First-principles data

| Formula | Space group | Theory | Result |
|---|---|---|---|
| C₅H₇N₃OS | P1̄, No. 2 | r2SCAN+rVV10 shifted to the HSE06 gap | refractive index for 589 nm light polarised at an angle of 42° to the a-axis 1.58; real part of the refractive index at 589 nm with the electric field 16° off the b axis 1.77; refractive index at 22° from [001] at a wavelength of 589 nm 2.07 |
| Na₄MgH₆ | Cc, No. 9 | r2SCAN shifted to the HSE06 gap | refractive index at 53° from [001] at a wavelength of 589 nm 1.69; refractive index at 589 nm for light polarized along b 1.70; refractive index for 589 nm light polarised at an angle of 35° to the a-axis 1.70 |